Computed values

Formula, Symmetry, Case, Theory, Signed quadrupole coupling constant (QCC) of Os [mm/s], V_zz(Os) [×10²¹ V/m²], Os quadrupolar asymmetry parameter η_Q
Na3OsH7, "P4_2/mnm, tetragonal", 189Os Mössbauer spectrum, r2SCAN meta-GGA, -7.92, -11.1, 0.64
CeOsP2, R-3m, 189Os Mössbauer spectrum, r2SCAN meta-GGA, 5.70, 8.01, 0.00
AcNiOsO6, "P312, trigonal", 189Os Mössbauer spectrum, r2SCAN meta-GGA, -21.28, -29.9, 0.00
SrOs4Sb12, "Im-3, cubic", 189Os Mössbauer spectrum, r2SCAN meta-GGA, 9.20, 12.9, 0.00
Ra2YOsO6, "Fm-3m, cubic", 189Os Mössbauer spectrum, r2SCAN meta-GGA, 0.01, 0.014, 0.00
La2ReOs2B5, "C2, monoclinic", 189Os Mössbauer spectrum, r2SCAN meta-GGA, -9.02, -12.7, 0.82
Eu2Os2Si2B, "C2/m, monoclinic", 189Os Mössbauer spectrum, r2SCAN meta-GGA, 5.76, 8.09, 0.47
LiYb2OsO6, "P2_1/c, monoclinic", 189Os Mössbauer spectrum, r2SCAN meta-GGA, 3.30, 4.63, 0.71
Li4GaOsO6, "C2, monoclinic", 189Os Mössbauer spectrum, r2SCAN meta-GGA, 2.73, 3.84, 0.74
RaMg2OsH8, P42/mmc, 189Os Mössbauer spectrum, r2SCAN meta-GGA, -11.83, -16.6, 0.00
U2OsAl3, "P6_3/mmc, hexagonal", 189Os Mössbauer spectrum, r2SCAN meta-GGA, 5.82, 8.18, 0.00
KOs(PO4)2, "R-3, rhombohedral", 189Os Mössbauer spectrum, r2SCAN meta-GGA, -3.22, -4.52, 0.30
Cs2OsO2Br4, I4/mmm, 189Os Mössbauer spectrum, r²SCAN+rVV10, -51.84, -72.8, 0.00
CuOsCl6, "C2/m, monoclinic", 189Os Mössbauer spectrum, r²SCAN+rVV10, 10.14, 14.2, 0.16
double perovskite Ca2NiOsO6, -, 189Os Mössbauer spectrum, r2SCAN meta-GGA, 16.85, 23.7, 0.22
NaLa6OsI12, "R-3, rhombohedral", 189Os Mössbauer spectrum, r²SCAN+rVV10, -0.27, -0.37, 0.00